Computed values

[HSE06 ΔSCF on r2SCAN geometries] HfSiO4 in #141, defect pair of titanium incorporated on the hafnium sublattice and a hafnium monovacancy, charge -2, atom: O with 1 O at 1.49 Å and 1 Si at 1.70 Å, 1.8 Å from the defect (remark: such values missed their lab check): core-level O 1s binding-energy shift (relative to the perfect crystal) = 1.56 eV
[r²SCAN] Ge transport along the coincidence interface of Rh(111) with SiO2(0001) (α-quartz, O-terminated), surface cell ratio 13:4, misorientation 13.9°, ε1 = -1.5% and ε2 = -1.5% in SiO2 (remark: this method missed its lab check; an idealized interface): energy of the substitutional Ge above the most stable state of Ge there = 0.00 eV, energy of the pair of substitutional Ge and a vacancy on Rh sites above the most stable state of Ge there = 0.26 eV
[HSE06+D3(BJ)] O_i near the a-HfO2/1L-WS2 interface, 0.1 Å into the monolayer WS2 from interface 1, bonded to 1 S at charge 0, bonded to 1 H + 1 Hf at charge -2 (remark: one site in one model; a metastable level; the defect moves or rebonds away from this site; its depth differs with its charge; this method missed its lab check): transition level above valence band of monolayer WS2 (-1/-2) = 0.09 eV, transition level below conduction band of monolayer WS2 (-1/-2) = 1.97 eV, transition level above valence band of amorphous HfO2 (-1/-2) = 1.35 eV, transition level below conduction band of amorphous HfO2 (-1/-2) = 4.20 eV
[HSE06 on r2SCAN geometries] amorphous oxide of Ga and Zn in the atomic ratio 2:1, O atom (bonded to 3 Ga at 1.83 to 1.94 Å), defect-free, melt-quenched sample 6 (remark: such values missed their lab check; a learned potential made the glass): quadrupole coupling C_Q of ¹⁷O = 6.46 MHz
[r2SCAN ΔSCF] amorphous In-Zn oxide (In:Zn = 1:1), O atom (neighbours Zn at 1.95 Å (which has 4 O), In at 2.09 Å (5 O), In at 2.16 Å (6 O), In at 2.23 Å (5 O); 2.56 Å from the defect) at an O vacancy holding one H (charge +1; as H on metal; the missing O was bonded to 3 In and 1 Zn; nearest metals Zn at 1.8 Å, In at 2.2 Å, In at 2.3 Å, In at 2.8 Å and In at 2.9 Å) (remark: not checked against measurements; a learned potential made the glass; without the cell's charged background, about 0.2 eV higher per unit of positive charge): core-level O 1s binding-energy shift (relative to its element's mean in the defect-free film) = 0.20 eV
[BEEF-vdW on rev-vdW-DF2 geometries] bare tetragonal SrTiO3(001), TiO2-ended, ordered monolayer of the phosphonic acid C6H7O3P (R-PO(OH)2 → RPO3H* + H*, R = phenyl, H* on a surface anion), 4.95 molecules/nm², 3 per cell (remark: not checked against measurements; not every molecule is bonded to the surface; protons moved, so the layer isn't quite the equation's product): reaction energy per molecule (from the uncoated surface and the gas, negative if favourable) = -2.03 eV
[PBEsol] AlAs in #216, constant negative pressure, P = −2 GPa: lattice constant a = 5.731 Å; vs experimental value: AlAs (zincblende, F-43m) at ambient pressure: a = 5.661 Å (298 K)
[HSE06 (relaxed in HSE06)] an O vacancy in amorphous In-Zn oxide (In:Zn = 2:1), 168-atom sample no. 3, Fermi level at the conduction band minimum, against ½O2 (remark: a learned potential made the glass; not checked against measurements; corrected for the glass's own relaxation): formation energy at the most stable site (charge +2) = 1.21 eV
[HSE06 on r2SCAN geometries] amorphous phase of In-Ga-Zn-O with 1:3:2 cation stoichiometry, In atom (bonded to 6 O at 2.16 to 2.26 Å), defect-free, melt-quenched sample 8 (remark: such values missed their lab check, which had only other elements; a learned potential made the glass): quadrupole coupling C_Q of ¹¹⁵In = -69 MHz
[r2SCAN on r2SCAN+rVV10 geometries] clean (110) surface of tungsten, surface W atom (bonded to 10 W, and to O of the adsorbate; 0.3 Å above the adsorbate-free surface's top heavy atom) beside intact adsorbed O2, coverage = 0.88/nm2 (remark: at best metastable, as a reacted form is lower): Bader charge of W (ground state) = 0.47 e, Bader charge of W (with the core hole, counting its charge) = -0.07 e
[HSE06] monoclinic HfO2 in P21/c, Br on O's site, charge +2, spin 1/2, on the O site with 3 Hf at a mean 2.08 Å, about C1 symmetry, nucleus: Hf with 7 O at 2.04 to 2.30 Å, 2.12 Å from the atom with the most spin (remark: this charge is never the stable one; the isotropic part lacks core polarization): isotropic ¹⁷⁷Hf hyperfine coupling a = -15.1 MHz, axial ¹⁷⁷Hf hyperfine coupling b (A∥ = a + 2b) = -0.63 MHz
[r2SCAN+rVV10 + harmonic transition-state theory on rescaled r2SCAN geometries and vibrations] IrSi in #62, migration of the sulfur interstitial, kick-out path with S replacing lattice Si, fastest axis [001], S2 pressure of 1 bar, dilute limit, compound formation neglected (remark: not checked against measurements; one saddle of the network is mostly a move of host atoms, with an assumed prefactor): log10 of the permeability in atoms/(m s) (100 °C) = -37.5, log10 of the permeability in atoms/(m s) (400 °C) = -13.1, log10 of the permeability in atoms/(m s) (800 °C) = -1.7